Relaxed structures from a DFT study of amorphous Ti72Si18O10; melt-quenched

They can include metastable forms, forms that only their symmetry keeps from distorting, and reference structures, such as a clean host or a free molecule. Many lattices were held, and may come from another functional. Learned potentials proposed many of the starting structures, and made any amorphous part.

A cell of the glass (14 O, 25 Si and 101 Ti atoms), relaxed in PBEsol with its volume free:
140
Lattice="12.7563 0 0 0 12.7563 0 0 0 12.7563" pbc="T T T"
Ti 8.043 2.851 0.15
Ti 11.419 7.136 0.199
Si 6.971 0.271 0.292
Ti 5.109 2.21 0.275
Ti 2.614 3.849 0.742
Si 1.611 6.277 0.699
Ti 9.146 5.365 0.815
Ti 6.431 10.327 0.802
Ti 6.585 7.244 0.908
Ti 3.438 10.688 0.913
O 1.264 10.143 1.037
Ti 0.183 2.362 1.168
O 4.609 4.128 1.189
Ti 11.823 -0.001 1.308
Ti 12.071 4.871 1.493
Ti 9.623 11.276 1.528
Ti 6.603 4.646 1.634
Si 10.306 2.791 1.708
Ti 12.021 9.743 1.738
O 2.882 12.547 1.709
Ti 8.842 8.813 1.905
Ti 2.11 8.63 2.031
Ti 4.804 0.026 2.137
Si 4.673 8.712 2.086
Ti 4.023 6.087 2.189
O 7.802 10.688 2.38
Ti 2.295 1.514 2.613
Si 10.45 6.704 2.589
Ti 0.153 7.277 2.594
Ti 1.339 11.553 2.609
Ti 7.524 0.032 2.707
O 6.026 6.254 2.803
Ti 4.152 3.348 2.962
O 10.28 9.971 3.039
O 6.261 3.44 3.121
Ti 8.298 3.055 3.237
Ti 1.577 4.756 3.234
Ti 7.951 6.775 3.206
Ti 10.091 0.787 3.344
Ti 6.1 10.222 3.452
Si 0.037 0.8 3.683
Ti 11.856 3.289 3.764
Ti 3.33 9.706 4.007
Ti 11.539 11.29 3.977
Ti 8.762 10.872 4.232
Si 2.276 7.118 4.299
Ti 6.043 2.066 4.447
Ti 6.216 4.959 4.448
Ti 10.195 8.427 4.435
Ti 9.584 5.139 4.466
Ti 5.151 7.527 4.469
Si 5.858 12.405 4.605
Ti 0.725 9.375 4.718
Ti 12.227 6.29 4.807
Si 7.491 8.722 4.911
O 0.344 4.393 4.951
Ti 3.664 1.683 5.081
Ti 3.657 4.965 5.089
Ti 1.345 2.568 5.218
Si 9.9 2.637 5.188
Ti 1.666 12.167 5.28
Ti 8.165 0.801 5.488
O 2.342 10.176 5.746
Ti 11.794 1.124 6.063
O 3.497 12.737 6.116
Ti 7.854 3.72 6.25
Ti 7.769 6.597 6.236
Ti 4.225 10.889 6.151
Ti 1.471 5.245 6.432
Si 10.289 6.655 6.438
Ti 7.038 11.02 6.372
Si 12.249 11.351 6.429
Si 5.272 3.403 6.477
Ti 11.612 4.066 6.451
Ti 3.192 8.157 6.562
Si 0.762 7.667 6.696
Ti 9.766 11.723 6.742
Ti 11.448 8.94 6.78
Ti 5.308 0.733 6.969
Ti 5.21 6.039 7.001
Ti 8.867 9.14 6.968
Ti 5.817 8.835 7.089
Ti 2.434 0.842 7.563
Ti 9.634 1.979 7.621
Ti 1.374 10.251 7.589
Si 0.672 2.644 7.656
Ti 3.196 3.449 7.899
Si 7.742 0.094 8.016
Ti 9.674 4.753 8.229
Si 7.249 5.144 8.338
Si 2.989 6.014 8.325
Ti 11.957 6.38 8.32
Ti 6.854 2.598 8.476
Si 3.734 9.856 8.468
Ti 12.737 0.034 8.644
O 4.076 0.163 8.566
Ti 11.114 10.64 8.791
Ti 9.67 7.509 8.882
Ti 7.099 7.551 8.933
Ti 5.56 11.634 8.971
Ti 8.343 10.506 9.113
Ti 1.524 8.033 9.172
Ti 11.518 2.901 9.327
Ti 0.938 4.707 9.251
Ti 4.425 7.693 9.37
Ti 5.046 4.934 9.575
Ti 9.87 0.263 9.751
Ti 4.451 1.622 9.821
Ti 2.652 12.209 9.882
Ti 1.483 1.994 10.001
Si 0.599 10.415 10.124
Ti 8.978 2.944 10.231
Ti 11.469 8.604 10.496
Ti 7.182 0.675 10.577
Ti 6.047 9.538 10.788
Si 6.316 3.096 10.945
Ti 10.583 5.497 10.856
Si 0.176 6.592 10.85
Ti 3.1 9.915 10.904
Si 3.17 3.57 10.974
Ti 7.712 5.279 10.973
Ti 2.715 6.12 11.047
Si 5.998 7.055 11.183
Ti 12.275 0.876 11.309
Ti 8.512 7.937 11.538
Ti 8.349 11.027 11.632
Ti 11.2 11.363 11.595
Ti 0.552 4.174 11.816
Ti 4.972 12.127 11.779
O 9.216 4.251 11.858
O 2.958 11.825 11.911
Ti 10.902 3.094 12.115
Ti 5.019 4.993 12.211
Ti 1.001 8.697 12.236
O 4.744 10.054 12.221
Ti 1.007 11.518 12.36
Ti 2.707 1.066 12.541
Ti 4.024 8.018 12.547
Ti 9.595 0.714 12.629
Si 10.228 9.363 12.65

A cell of the glass (14 O, 25 Si and 101 Ti atoms), relaxed in PBEsol with its volume free:
140
Lattice="12.755 0 0 0 12.755 0 0 0 12.755" pbc="T T T"
Si 0.262 9.714 0.019
Ti 8.004 4.201 0.116
Ti 0.878 4.623 0.118
Ti 3.405 5.554 0.326
Ti 11.531 7.517 0.347
Si 2.513 0.046 0.378
Ti 4.777 11.401 0.443
Ti 10.796 3.722 0.703
Si 5.757 5.037 0.718
Si 0.256 2.117 0.775
Si 7.514 6.729 0.881
Ti 0.014 12.22 0.886
Ti 1.592 7.61 1.058
Ti 9.148 8.903 1.106
Si 6.003 2.542 1.214
Si 3.827 9.083 1.184
Ti 6.405 9.154 1.196
Ti 8.701 1.907 1.309
Ti 2.958 2.931 1.305
Ti 9.454 11.89 1.354
Ti 6.7 12.746 1.662
Ti 1.994 10.707 1.963
Ti 9.737 6.269 2.113
Ti 11.628 9.913 2.112
Ti 11.171 1.063 2.221
Si 12.077 5.271 2.212
Ti 4.903 6.99 2.216
O 10.75 8.048 2.172
Ti 4.279 0.776 2.381
Ti 7.529 4.458 2.607
O 9.656 10.256 2.633
Ti 1.754 0.865 2.73
Ti 2.095 5.356 2.776
Ti 4.774 4.444 2.862
O 1.573 7.256 3.017
Ti 0.2 3.14 3.147
Ti 4.793 10.585 3.123
Ti 7.701 10.524 3.16
Ti 10.188 3.585 3.265
Ti 7.393 7.284 3.307
Ti 12.447 7.544 3.309
Si 0.099 11.964 3.45
Ti 8.604 0.592 3.801
Ti 2.935 8.382 3.804
Ti 6.093 2.327 3.984
Ti 9.762 8.559 4.002
Ti 10.406 11.506 4.042
Si 6.162 12.514 4.139
Ti 2.979 3.109 4.277
Si 8.938 5.666 4.472
Ti 2.512 11.23 4.57
Si 11.059 1.331 4.697
Ti 12.698 9.772 4.698
O 4.896 3.862 4.822
Ti 11.448 5.504 4.755
O 4.199 9.716 4.839
Ti 6.154 8.681 4.944
Ti 1.068 1.514 5.138
Ti 3.939 5.735 5.061
Si 0.976 4.515 5.208
Ti 6.579 4.992 5.246
Ti 3.935 0.577 5.315
Ti 8.79 2.769 5.325
O 2.879 7.298 5.62
Ti 8.195 10.718 5.886
O 1.131 10.875 5.909
O 2.803 2.144 6.074
Ti 5.251 11.098 6.066
Ti 12.575 12.359 6.231
Ti 6.912 0.916 6.336
Ti 11.197 7.834 6.267
Si 10.747 10.446 6.284
Ti 8.34 7.305 6.402
Ti 11.847 2.876 6.519
Ti 1.104 7.419 6.505
Ti 9.807 0.146 6.582
Ti 4.673 2.893 6.633
Ti 3.922 8.769 6.636
Ti 9.503 4.75 6.823
Si 5.799 6.929 6.854
Si 7.16 3.406 7.201
Ti 2.235 3.875 7.264
O 2.111 9.221 7.263
Ti 2.58 11.298 7.331
Ti 12.262 5.386 7.358
Ti 0.254 9.852 7.411
Ti 3.355 6.206 7.544
Ti 6.722 9.247 7.528
Ti 2.04 1.276 7.774
Si 4.713 0.357 7.939
O 8.368 5.99 8.022
Si 9.386 8.961 8.13
Ti 7.608 12.277 8.237
Ti 8.985 2.084 8.321
O 9.7 0.184 8.621
Ti 5.376 4.817 8.572
Si 4.703 10.362 8.625
Si 0.535 12.174 8.709
Ti 10.735 11.116 8.808
Ti 10.963 3.764 8.929
Ti 10.079 6.491 8.855
Ti 12.091 8.043 8.906
Si 1.196 6.296 8.962
Ti 2.473 8.643 9.126
Ti 6.381 2.073 9.243
Ti 4.93 7.638 9.188
Ti 11.489 1.184 9.346
Ti 7.552 7.382 9.29
Ti 3.702 2.465 9.437
Ti 8.046 4.555 9.48
Ti 1.016 3.724 9.574
Ti 7.782 10.226 9.808
Ti 2.969 12.204 9.952
O 9.962 4.998 10.242
Ti 3.296 5.61 10.22
Ti 0.403 10.025 10.162
Ti 5.8 12.222 10.416
Ti 9.062 12.637 10.542
Ti 10.042 8.596 10.704
Ti 11.889 5.601 10.802
Ti 9.482 3.017 11.09
Ti 1.44 1.463 11.242
Ti 5.53 3.775 11.239
Ti 1.118 7.608 11.166
Ti 5.369 9.528 11.163
Ti 0.182 11.998 11.171
Si 12.102 3.015 11.276
O 4.168 11.221 11.272
Ti 5.953 6.491 11.473
Si 2.9 3.505 11.57
Si 3.61 7.75 11.626
Ti 9.203 6.226 11.677
Si 7.647 8.454 11.738
Ti 7.195 1.398 11.869
Ti 2.589 10.141 11.898
Ti 10.697 10.719 11.963
Ti 4.438 1.389 12.083
Ti 10.891 0.921 12.284
Ti 7.674 11.037 12.348
O 0.188 6.415 12.366

A cell of the glass (14 O, 25 Si and 101 Ti atoms), relaxed in PBEsol with its volume free:
140
Lattice="12.7359 0 0 0 12.7359 0 0 0 12.7359" pbc="T T T"
Ti 7.66 12.611 0.043
Ti 8.198 2.939 0.2
Ti 2.346 5.076 0.218
Ti 3.382 2.274 0.337
Ti 0.13 7.544 0.349
O 7.522 4.912 0.436
Ti 9.778 7.483 0.443
Ti 2.703 8.625 0.654
O 6.561 11.038 0.735
Ti 9.501 5.065 0.822
Ti 7.047 6.873 0.811
Ti 0.492 10.883 0.791
Ti 10.123 11.624 1.037
Ti 0.653 2.768 1.14
Ti 5.201 12.568 1.172
Ti 3.153 11.224 1.328
Ti 5.55 9.331 1.539
Si 10.67 2.941 1.637
Ti 12.086 5.232 1.594
Si 1.812 0.625 1.727
Ti 4.448 6.345 1.723
Si 4.437 3.804 1.98
Ti 6.226 1.987 2.054
Ti 10.301 9.495 2.289
Ti 11.885 0.713 2.437
Ti 8.949 1.109 2.388
Si 7.883 8.69 2.452
Ti 7.662 11.196 2.485
Ti 7.062 4.628 2.556
Ti 1.525 6.598 2.601
Si 11.797 7.507 2.634
Ti 1.048 9.174 2.883
Ti 2.081 3.949 3.053
Ti 9.392 6.789 3.11
Ti 3.791 8.667 3.191
Si 12.098 11.032 3.168
Si 4.693 11.278 3.348
Si 12.307 3.56 3.437
Ti 3.784 1.308 3.553
Ti 9.671 4.321 3.743
O 4.447 6.821 3.657
Ti 6.484 7.012 3.72
Ti 1.89 11.843 3.693
Ti 1 1.656 4.044
Ti 9.828 11.785 4.045
Ti 6.668 0.163 4.107
Si 7.785 2.589 4.192
Ti 4.491 4.904 4.167
O 8.092 5.681 4.203
Ti 10.617 2.118 4.63
Ti 12.027 5.864 4.554
Ti 6.137 9.696 4.705
Ti 11.445 8.858 4.859
Ti 8.842 9.027 4.856
Si 1.992 5.546 4.995
Ti 3.304 9.88 5.156
Ti 12.121 12.538 5.232
Si 0.746 10.372 5.311
Ti 5.726 2.161 5.647
Ti 6.823 4.926 5.614
Ti 4.244 7.277 5.592
Ti 1.27 7.913 5.578
Si 7.918 11.222 5.679
Ti 4.508 12.171 5.676
O 3.843 1.358 5.761
Ti 3.134 3.249 5.798
O 5.059 4.022 5.894
Ti 9.163 6.419 5.923
Ti 8.562 0.95 6.04
Ti 0.491 3.645 6.072
Ti 1.864 0.843 6.241
Si 6.712 7.635 6.273
Si 10.76 4.376 6.377
Ti 10.136 11.538 6.949
Ti 11.443 1.657 7.09
Si 10.428 8.301 7.236
Ti 12.368 6.383 7.257
Ti 8.49 3.658 7.413
Si 3.045 8.551 7.391
Ti 5.234 9.741 7.396
Ti 2.477 11.1 7.398
Ti 2.446 5.839 7.477
Ti 12.677 9.515 7.542
Ti 8.106 9.336 7.611
O 4.53 11.738 7.607
Ti 6.591 12.153 7.61
Si 12.724 12.154 7.733
Ti 4.176 1.054 7.87
Ti 4.986 4.253 7.904
O 0.725 4.726 7.905
Si 6.591 1.943 8.063
Ti 2.207 3.35 8.386
Ti 7.461 6.214 8.357
Ti 4.894 7.075 8.39
Ti 8.934 0.994 8.629
Ti 10.035 5.854 8.716
O 10.563 2.238 8.816
Ti 12.036 3.631 8.782
O 10.094 12.185 8.933
Ti 1.388 7.764 8.993
Ti 1.71 0.888 9.151
O 8.525 4.607 9.287
Ti 10.946 10.394 9.307
Si 11.604 7.852 9.404
O 8.853 10.044 9.395
Ti 4.253 11.517 9.566
Ti 11.55 0.742 9.841
Ti 6.893 10.374 9.796
Ti 1.066 11.305 9.818
Ti 0.596 5.587 9.95
Ti 3.57 8.978 10.03
Ti 7.133 3.261 10.114
Ti 6.394 0.316 10.201
Ti 4.369 2.693 10.24
Ti 3.265 5.288 10.2
Si 5.763 5.452 10.171
Ti 9.148 8.298 10.316
Ti 9.849 3.409 10.369
Ti 6.439 8.044 10.716
Ti 9.224 11.576 10.757
Ti 1.541 2.993 10.941
Ti 0.465 9.159 11.044
Si 8.646 1.341 11.058
Ti 8.211 5.676 11.143
Ti 11.031 6.124 11.291
Ti 3.613 0.343 11.407
Si 2.108 7.178 11.406
Si 11.76 11.595 11.518
O 3.33 3.8 11.651
Si 2.606 10.706 11.704
O 8.07 7.652 11.936
Ti 0.908 0.568 12.032
Ti 11.844 3.642 12.019
Ti 4.623 7.145 11.977
Ti 5.205 10.44 11.976
Si 5.861 1.827 12.207
Ti 10.917 9.349 12.169
Ti 5.629 4.415 12.531
Ti 10.643 1.077 12.567
Ti 7.95 9.659 12.731
